[r²SCAN] CZTS (Ama2): ρ_calc = 4.565 g/cm^3, ⟨dNN⟩ = 2.303 Å, lattice parameter along the a axis = 7.670 Å, unit cell dimension b = 7.722 Å, lattice parameter c = 10.79 Å [expt.: Cu2ZnSnS4 (kesterite, I-4): density = 4.547 g/cm³ (powder, X-ray density, X-ray diffraction)]